Simulation summary

| Formula | Symmetry | Case | Functional | Remark | Result |
|---|---|---|---|---|---|
| CoNiGe2 | Pmn21 | (010) surface, 15.9 Å film | AM05 | - | density of states within about 0.2 eV of the Fermi energy 0.647 states/eV per atom |
| HfZrTaSi6 | P2 | W substituting for Ta, 1 in 4 | TM | doubtful: it includes the strain energy of another functional's geometry | energy of substitution 0.54 eV |